DFT results

[r2SCAN+rVV10] bare (110) face of molybdenum, inhibitor layer of pyridine (bound by pyridine → C5H4N* + ½ H2), inhibitor coverage 0.7 nm⁻² (molecules), 1.54 nm² cell: mean length of the C-Mo bonds to the surface = 2.41 Å, mean length of the N-Mo bonds to the surface = 2.05 Å, mean Bader charge of a molecule's largest adsorbed fragment = -1.32 e, change in the cell's dipole moment from the uninhibited surface (positive if its positive end points outward) = 0.29 e Å